Simulation summary

| compound | symmetry | case | theory | remark | result |
|---|---|---|---|---|---|
| Ni(111) + 4.8 S/nm² (adsorbed on the bare surface) | - | removal of one surface atom as Ni(g), A = 0.62 nm² per surface cell | r2SCAN+rVV10 | not checked against measurements; an upper bound; its electronic state is in doubt | energy cost of removal at the easiest site found, with any ligands abstracted from the surface 6.04 eV |
| TaN | P-6m2 | WC structure, under uniaxial tensile stress along [2-1-10] | r2SCAN | - | strain energy at 1% tensile strain 1.9 meV/atom; strain energy at 2.5% tensile strain 11.8 meV/atom; strain energy at 5% tensile strain 45.5 meV/atom; strain energy at 7.5% tensile strain 97.7 meV/atom; strain energy at 10% tensile strain 164.8 meV/atom; strain energy at 12.5% tensile strain 244.0 meV/atom |
| ZB InP | - | S-C pair (SP–CP), charge state 0, Cs symmetry | r2SCAN | - | ⟨d(C–In)⟩ (defect C, 4 neighbors, 64-site cell, 1 k-point) 2.228 angstrom; net integrated spin magnetization 0 μ_B |
| bare Au(111) | - | etch step HBr(g) → Br (on 3 Au) + H (on 1 Au) (HBr breaking its H-Br bond), 1.16 nm² cell | r2SCAN+rVV10 | - | interatomic Br-H distance in the activated complex (bond cleaved by the reaction) 1.92 angstrom; lower-bound estimate of the imaginary harmonic frequency at the transition state 235 1/cm |
| gas-phase reaction Ni(CO)3(py) → Ni(CO)3 + pyridine | - | py: pyridine | PBE0-D3(BJ) | this method missed its lab check | bond-breaking enthalpy at 298 K 70.6 kJ/mol; ΔS of reaction at T = 298 K and p = 1 bar 144 J/(mol K) |
| substrate-free HfO2 film with a thickness of 5 cation layers, cut parallel to the (111) plane of the polar Pca21 crystal | - | c-axis polarization, 2 H2O added to each side of the slab, in-plane cell area 45 Å² | LDA on r2SCAN+rVV10 geometries | not checked against measurements; includes the effect of the field from its faces' net charge | slab energy in excess of the bulk crystal and free H2O at 0 K, divided by the total area of both surfaces 0.398 J/m^2; E − E_ref (ref.: bulk monoclinic P21/c with isolated H2O at 0 K) 160.2 meV per cation |
| SiO2(101) (α-cristobalite, single SiOH: 4.9 nm⁻²) | - | Hf atom (in C8H12HfNO2; bonded to N, 2 O and 5 C, and to O of the surface) of the adsorbed product of the step O-Hf(C5H5)(NMe2)2* + HCOOH → O-Hf(C5H5)(NMe2)(O2CH)* + HNMe2 (earlier: HfCp(NMe2)3 binds at O-H and loses NMe2 as HNMe2), 0.61 nm⁻² coverage | r2SCAN ΔSCF on r2SCAN+rVV10 geometries | its lab check passed, but had no case like this; its calibration, in a metal, may not carry over; the product may have lower forms; less sure for a transition metal in a compound | Hf 4f7/2 core ionization energy (relative to the vacuum level of the surface with no adsorbate, calibrated using one experimental peak) 21.68 eV |
| the gas-phase reaction MoOF4 + Si(OH)3(Si(OH)3) → MoO(Si(OH)3)F3 + SiF(OH)3 | - | second reactant: a molecular model of an oxygen vacancy, which is an Si-Si bond; surface modeled: silica | transition-state theory with Eckart tunneling on ωB97M-V//ωB97X-D3(BJ) (ωB97X-V for some structures) | not checked against measurements; another of the model's groups binds in the highest saddle, which may lie too low | log10 P_rxn (per collision, T = 100 °C, high-pressure limit) -15.5; log10 P_rxn (per collision, T = 200 °C, high-pressure limit) -13.7; log10 P_rxn (per collision, T = 300 °C, high-pressure limit) -12.5; log10 P_rxn (per collision, T = 400 °C, high-pressure limit) -11.6 |